Calculated properties

According to r2SCAN, Pd3PtAu2 (P4/mmm) has a net moment of 0.2 μB per atom. According to r²SCAN+U, Ce1 Cl8 Na2 Sc1 (P2/m) has a magnetisation of 0.035 T. According to r²SCAN+rVV10, N2 Te3 Y4 (C2/m) has an energy of formation of -1.8 eV per atom. At the r2SCAN level, B2 Eu1 O6 Y1 (R-3) shows a net moment of 0.6 μB per atom. According to r2SCAN, O3 Pb1 Zr1 (P4mm) has an electron density of states mass of 0.35 m_e, an effective density of conduction states at 300 K of 5.2e+18 per cm³, a distance to the next conduction band of 1.17 eV, a hole mass of 0.66 m_e, a hole density of states mass of 1.1 m_e and an effective density of valence states at 300 K of 3e+19 per cm³. At the r²SCAN+U level, Ce1 Cl6 Cs1 Tl2 (P21/c) shows an energy of formation of -2.0 eV per atom. At the r²SCAN+rVV10 level, (H3O)2SnCl6·8H2O (P21/c) shows a calculated band gap of 3.7 eV. According to r²SCAN+U, F6 Mn1 Sn1 (P312) has a mean Bader charge (Mn) of 1.70 e, a mean Bader charge (Sn) of 2.86 e and a mean Bader charge (F) of -0.76 e. According to r2SCAN, Li1 Mg1 Rb1 S2 (I-4m2) has an energy above hull of 0.0 meV/atom, a cohesive energy of 3.56 eV/atom and a density of 2.57 g/cm³. According to r2SCAN, La4Rh3Ga16 (P4/mmm) has an absorption of a small sphere in water (400 to 700 nm) of 13 μm²/μm³ and an absorption of a small sphere in water (700 to 1350 nm) of 3.1 μm²/μm³. At the r2SCAN level, Ni3 Si4 Zr2 (Cmce) shows a reflectance (450 nm) of 46 %, a reflectance (550 nm) of 46 %, a reflectance (633 nm) of 49 % and a reflectance (650 nm) of 49 %. At the r2SCAN level, Ra2PoO5 (C2/c) shows an energy above hull of 15 meV/atom, a cohesive energy of 4.34 eV/atom, a density of 8.52 g/cm³ and a formation energy with spin-orbit coupling of -1.841 eV/atom.